Simulation summary

gamma-Ni31Si12 by r²SCAN (remark: another defect is cheaper) → energy of the cheapest swap of two unlike atoms 1.50 eV
La3Y2Ge3 [P63/mcm] by r²SCAN → calculated band gap 0.00 eV
Be2Te3O8 [C2/c] by r2SCAN, of the electrons alone, at long wavelengths → birefringence 0.245, refractive index 1.886
Ta2Ga5Al [P21] by HSE → calculated band gap 0.00 eV
orthorhombic LuO6ScSr3 [Cmcm, orthorhombic] by r²SCAN → volume 15.7 Å³/atom
tetragonal F8Y2Zn [I-4, tetragonal] by DD-r2SCANH with spin-orbit coupling → calculated band gap 11.92 eV
monoclinic CuP3Si2 [Cc, monoclinic] by HISS → calculated band gap by HISS 1.27 eV, calculated excess of the least direct gap over the band gap by HISS 0.00 eV
K2BaGe4B14N14 [P1] by HSE → calculated band gap 1.64 eV
hexagonal FeHf2N4 [P63/mmc, hexagonal], no spin by r²SCAN → calculated band gap 0.00 eV
monoclinic GeIr4Ta [Cm, monoclinic] by r²SCAN → magnetic moment 0.00 μB/atom
trigonal Be3Cu28Ge5 [P31m, trigonal] by DFT-LDA → formation energy 0.00 eV/atom
tetragonal sodium tetrathiostannate [P-421c, tetragonal] by r2SCAN+rVV10 → volume 23.2 Å³/atom